Calculated properties

monoclinic Ca8Rh2Au in Cm / DFT (r2SCAN) / DOS at EF: 0.51 per eV per atom